DFT results

15R-zinc monosulfide (R3m, no. 160) / r2SCAN / phonon thermal conductivity κ_ph in the direction where it is highest, from the Boltzmann equation with r2SCAN at 300 K 32.77 W/mK
CuZnAuSiTe4 (I-4, no. 82), temperature: 600, bands: hse06, carriers: holes, doping: 19 / AMSET without the carriers' screening of phonons (r2SCAN's bands fitted to HSE06's, with spin-orbit coupling) / Seebeck coefficient calculated with AMSET at 600 K and a hole concentration of 10¹⁹ cm⁻³ 361 uV/K / AMSET power factor S²σ at optimal hole doping at 600 K 25.6 μW/(cm K²) / AMSET best-axis power factor S²σ at optimal hole doping at 600 K 26.1 μW/(cm K²) / p-type power factor anisotropy at 600 K (AMSET, best-axis peak over worst-axis value at the same doping) 1.1 / figure of merit zT at 600 K and optimal hole doping, using an assumed value of κ_l 0.88
HfTa3V6Si2 (P3m1, no. 156) / PBEsol / ΔH_f -0.35 eV/atom
RuN3F2 (C2/m, no. 12) / r2SCAN+rVV10 / frequency of the highest optical mode at q = 0 neglecting LO–TO splitting 2276 cm⁻¹ / Raman scattering efficiency of the strongest peak in the 120–400 cm⁻¹ range 1031.9 10⁻⁹ per cm and steradian / area of the dominant Raman band in the 120–400 cm⁻¹ window normalised to the whole-spectrum area 20 % / total Raman scattering efficiency in the 120–400 cm⁻¹ range (excluding LO modes) 1878.8 10⁻⁹ per cm and steradian
W2Mo5Tc4RuAl2 (P4/mmm, no. 123), (110) slab / PBEsol / vacuum work function 4.81 eV
HfZrO (P2_1/c, no. 14), (001) slab / r2SCAN / specific surface energy 2.03 J/m²
CrTiN2 (R-3m, no. 166) / PBEsol, harmonic / minimum PBEsol ω_opt at Γ (< 0 if imaginary) 159 cm⁻¹ / PBEsol wavenumber of the highest mode at q = 0 with no LO-TO correction 629 cm⁻¹ / PBEsol-calculated frequency of the lowest-lying cell-doubling phonon (negative for an unstable mode) 126 cm⁻¹ / most negative phonon frequency (PBEsol, 0 if no imaginary modes) 0 cm⁻¹ / highest phonon frequency calculated with PBEsol 629 cm⁻¹ / average phonon frequency (PBEsol) 381 cm⁻¹
Hf2NbHgB4 (P3m1, no. 156) / r2SCAN / volumetric mass density 11.60 g/cc / E_coh 6.31 eV/atom / electronic density of states at the Fermi level N(E_F) 0.435 per eV per atom
Dy3Er3Pb2B2 (Pmmm, no. 47) / r2SCAN (remark: 4f moments left out) / total magnetic moment per atom 0.00 μB per atom
chalcopyrite zinc silicon diphosphide (I-42d, no. 122) / HSE06 / minimum direct CB1–CB2 splitting near the CBM (HSE06, up to 5 eV) 0.44 eV
Mg2HfZr3N6 (C2/m), (10-1) surface / PBEsol / specific surface energy 1.42 J/m²
Gd2CF2 (P-3m1, no. 164) / r2SCAN (remark: without scattering by spins) / r2SCAN phonon thermal conductivity in the a direction at 300 K from Boltzmann transport theory 6.72 W/mK / component of the lattice thermal conductivity tensor along b at 300 K (DFT-r2SCAN, BTE) 6.72 W/mK / κ_L,c(300 K) from DFT (r2SCAN) + phonon BTE 4.34 W/mK / r2SCAN-BTE orientationally averaged lattice thermal conductivity at 300 K in the isotopically pure limit 5.96 W/mK / phonon thermal conductivity κ_ph in the direction where it is highest, from the Boltzmann equation with r2SCAN at 300 K 6.72 W/mK